Calculated properties

HSE06 on r2SCAN geometries run on melt-quenched amorphous InGaZnO₄ (quench rate 270 K/ps), O atom (bonded to 1 In and 2 Ga; to 2 In and 2 Ga without the defect; 3.10 Å from the defect) at an O vacancy (charge 0; the missing O was bonded to 2 In and 1 Ga; nearest metals In at 1.7 Å, In at 1.8 Å, Ga at 2.4 Å, Ga at 3.5 Å and In at 3.7 Å) (remark: such values missed their lab check; a learned potential made the glass; includes a lasting rearrangement of the glass) finished: ¹⁷O quadrupole coupling constant (C_Q) = 3.14 MHz